Computed values

orthorhombic FeMoAs2 (Pmc21) by r2SCAN → nearest neighbours (Fe–As) 2.44 Å, nearest neighbours (Mo–As) 2.49 Å
Rb2SnBr6 (I4/m) by r²SCAN+rVV10 → nearest neighbours (Sn–Br) 2.61 Å, nearest neighbours (Rb–Br) 3.64 Å
tetragonal InScY2O (P4/mmm) by r2SCAN → nearest neighbours (Sc–O) 2.21 Å, nearest neighbours (Y–O) 2.40 Å, nearest neighbours (Y–In) 3.26 Å
orthorhombic MgB2H8 (F222) by r2SCAN → nearest neighbours (B–H) 1.22 Å, nearest neighbours (Mg–H) 2.01 Å
C2H3Cd2N3O5S (C2/c) by r²SCAN+rVV10 → nearest neighbours (O–H) 0.97 Å, nearest neighbours (C–H) 1.08 Å, nearest neighbours (C–N) 1.32 Å, nearest neighbours (O–S) 1.47 Å, nearest neighbours (Cd–N) 2.24 Å
monoclinic ErPrNa2Se4 (P2/m) by r²SCAN+rVV10 → nearest neighbours (Er–Se) 2.85 Å, nearest neighbours (Pr–Se) 2.95 Å, nearest neighbours (Na–Se) 2.97 Å
rhombohedral Ag3K2FrP2 (R-3m) by r²SCAN+rVV10 → nearest neighbours (Ag–P) 2.45 Å, nearest neighbours (K–P) 3.36 Å, nearest neighbours (Fr–K) 3.80 Å
hexagonal Ni15Ca5B4 (P63/mmc) by r2SCAN → nearest neighbours (Ni–B) 2.00 Å, nearest neighbours (Ni–Ni) 2.47 Å, nearest neighbours (Ca–Ni) 2.83 Å
tetragonal AgPt4La2Ge3 (P-4m2) by r2SCAN → nearest neighbours (Pt–Ge) 2.42 Å, nearest neighbours (Pt–Ag) 2.64 Å, nearest neighbours (La–Pt) 3.28 Å
trigonal TaAgTeO6 (P-31c) by r2SCAN → nearest neighbours (Te–O) 1.94 Å, nearest neighbours (Ta–O) 2.00 Å, nearest neighbours (Ag–O) 2.51 Å
antiperovskite CdNi3N by r2SCAN → nearest neighbours (Ni–N) 1.91 Å, nearest neighbours (Ni–Cd) 2.70 Å
MgW2O6 (Pmn21) by r²SCAN+U → nearest neighbours (W–O) 1.86 Å, nearest neighbours (Mg–O) 2.03 Å
Ca4AsSe2I (P2/m) by r²SCAN+rVV10 → nearest neighbours (Ca–Se) 2.88 Å, nearest neighbours (Ca–As) 2.93 Å, nearest neighbours (Ca–I) 3.13 Å
CsCuRu2O8 (R-3) by r²SCAN+U → nearest neighbours (Ru–O) 1.73 Å, nearest neighbours (Cu–O) 2.05 Å, nearest neighbours (Cs–O) 3.12 Å
monoclinic Rb3Ge2Br7 (P21/c) by r²SCAN+rVV10 → nearest neighbours (Ge–Br) 2.52 Å, nearest neighbours (Rb–Br) 3.35 Å
In5I4Cl (I4) by r²SCAN+rVV10 → nearest neighbours (In–Cl) 2.71 Å, nearest neighbours (In–I) 3.33 Å
hexagonal PtV2N (P63/mmc) by r2SCAN → nearest neighbours (V–N) 1.98 Å, nearest neighbours (V–Pt) 2.72 Å
KNpVO6 (C2) by r2SCAN → nearest neighbours (V–O) 1.70 Å, nearest neighbours (Np–O) 1.78 Å, nearest neighbours (K–O) 2.75 Å
tetragonal AlCu2YSi (I4mm) by r2SCAN → nearest neighbours (Cu–Si) 2.36 Å, nearest neighbours (Cu–Al) 2.42 Å, nearest neighbours (Y–Si) 3.10 Å
YbFeRhGe2 (I-4m2) by r2SCAN → nearest neighbours (Fe–Ge) 2.44 Å, nearest neighbours (Rh–Ge) 2.44 Å, nearest neighbours (Yb–Ge) 3.10 Å
orthorhombic GaCoGe (Pnma) by r2SCAN → nearest neighbours (Co–Ge) 2.37 Å, nearest neighbours (Co–Ga) 2.41 Å
tetragonal SnIrNiMg (I-4m2) by r2SCAN → nearest neighbours (Mg–Ir) 2.72 Å, nearest neighbours (Mg–Ni) 2.72 Å, nearest neighbours (Ni–Sn) 2.72 Å
Rb7NbAs4 (Pmn21) by r²SCAN+rVV10 → nearest neighbours (Nb–As) 2.49 Å, nearest neighbours (Rb–As) 3.28 Å, nearest neighbours (Rb–Rb) 3.39 Å
hexagonal Cr2La3C6 (P63/m) by r2SCAN → nearest neighbours (C–C) 1.37 Å, nearest neighbours (Cr–C) 1.85 Å, nearest neighbours (La–C) 2.60 Å